Simulation summary

* rhombohedral Al8C3N4 (space group R-3m, rhombohedral), B-on-C substitution (6-fold site), 16.7% B: GGA-PBEsol density of states within about 0.4 eV of the Fermi level 0.110 states/eV per atom
* hexagonal YTaN2 (space group P63/mmc, hexagonal): r²SCAN density of states within about 0.4 eV of the Fermi level 0.036 states/eV per atom
* orthorhombic SrMo15 (space group Cmmm, orthorhombic), middle pair: rev-vdW-DF2 density of states within about 0.4 eV of the Fermi level 0.679 states/eV per atom
* trigonal ordered Hf0.75Zr0.25P (space group P3m1, trigonal), neutral vacancy on the Zr sublattice, 32-atom cell: r²SCAN density of states within about 0.4 eV of the Fermi level 0.324 states/eV per atom
* Ba3Ti2InO9 (space group P-3m1): r²SCAN density of states within about 0.4 eV of the Fermi level 0.455 states/eV per atom, spin polarisation near the Fermi level -45.09 %, largest spin moment on one atom 0.234 μB
* tetragonal SrPtAl6 (space group P4/mmm, tetragonal), Cu-on-Pt substitution, 1 in 4: SG4 density of states within about 0.4 eV of the Fermi level 0.283 states/eV per atom
* monoclinic HfCr2Al5 (space group C2/m, monoclinic): vdW-DF2 density of states within about 0.4 eV of the Fermi level 0.635 states/eV per atom
* B2 PdCu (space group Pm-3m), Ga substituting for Cu, 12.5% Ga: LAK density of states within about 0.4 eV of the Fermi level 0.359 states/eV per atom
* tetragonal NiAgCu5 (space group I4mm, tetragonal): vdW-DF3-opt1 density of states within about 0.4 eV of the Fermi level 0.540 states/eV per atom
* tetragonal MgNiSi (space group P4/nmm, tetragonal), neutral Mg interstitial, 48-atom cell: GGA-PBEsol (remark: doubtful: a label or description may not fit the structure that was computed) density of states within about 0.4 eV of the Fermi level 0.483 states/eV per atom
* Cr8BC3 (space group P422): GGA-PBEsol density of states within about 0.4 eV of the Fermi level 0.869 states/eV per atom, energy of mixing from Cr2B and Cr2C in the I4/mcm structure 2.553 meV/atom
* monoclinic V2Pt2SSe7 (space group Pm, monoclinic), Te-on-Se substitution (site 2 of 7), 1 in 14: BEEF-vdW density of states within about 0.4 eV of the Fermi level 0.420 states/eV per atom, spin polarisation near the Fermi level 52.75 %, net spin moment of the cell 3.846 μB, largest spin moment on one atom 1.152 μB